DFT results

PtNi₃Fe₃ [I4mm, No. 107]; r2SCAN meta-GGA; net spin moment 1.6 μB/atom
Ir₅Mg₂B₂Ge [P4/mbm, No. 127]; rev-vdW-DF2; density of states N(E) averaged over approximately EF ± 0.4 eV 0.167 states/eV per atom
SnGaBiTe [R3m, No. 160]; rVV10; cell volume per atom 35 Å³ per atom
ZnCo₃Sc₄ [P4/mmm, No. 123], substitutional cadmium on the zinc site (Cd_Zn), 1 out of 4; r2SCAN meta-GGA; cell length a 3.168 Å; c-axis lattice parameter 13.21 Å; average nearest-neighbor distance at the 14-coordinate dopant site 3.096 Å; relative change in mean atomic volume 1.558 %
(010) Co₂Cr surface [Cmcm, No. 63], 12.8 Å slab; DFT (PBEsol); mean distance to the closest neighbouring atom 2.404 Å; separation of the film's two opposite outermost atomic planes 11.29 Å; closest atom–atom distance 2.386 Å
Co₅Hf₂B₄ [Fmmm, No. 69], substitutional manganese on the cobalt site (Mn_Co) (site 1 of 3), 1 out of 15; r2SCAN meta-GGA; density of states N(E) averaged over approximately EF ± 0.4 eV 0.455 states/eV per atom
(010) K₂N₂Cl surface [C2/m, No. 12], 12.6 Å slab; DFT-LDA; work function 2.1 eV
(001) Ga₄AgCa surface [C2/m, No. 12], 15.5 Å slab; HSE06 hybrid DFT; computed band gap Eg 0.0 eV